elementary step H2* → 2H* on Mo(110) in the presence of 2.9 (CH3)3CN* per nm², 1.75 nm² surface supercell by harmonic transition-state theory on optB88-vdW//rev-vdW-DF2 (remark: the same calculation in rev-vdW-DF2 missed its lab check on clean surfaces' barriers) => common logarithm of the rate constant of the back reaction in s⁻¹ per site, at 300 °C and unit coverages 3.5, log10(reaction probability per collision from the gas) at 300 °C, site blocking by the layer ignored 0.0
reaction Ru(hfac)2(CO)2* → Ru(hfac)2(CO)* + CO* on Ru(0001), hfac: hexafluoroacetylacetonate by harmonic transition-state theory on RPBE//rev-vdW-DF2 => common logarithm of the rate constant of the back reaction in s⁻¹ per site, at 300 °C and unit coverages 0.3, log₁₀ of the surface reaction probability per collision from the gas phase at 300 °C -16.6